Calculated properties

[r²SCANh] chalcopyrite CuBSe2: net magnetic moment = 0.00 μB/atom
[r²SCAN+D4] Sb2AsS2 (No. 12): net magnetic moment = 0.00 μB/atom
[DFT (r2SCAN)] Zn2Ti3O8 (P21/c): net magnetic moment = 0.00 μB/atom
[DFT (r2SCAN)] ilmenite CdSnO3 (No. 148): net magnetic moment = 0.00 μB/atom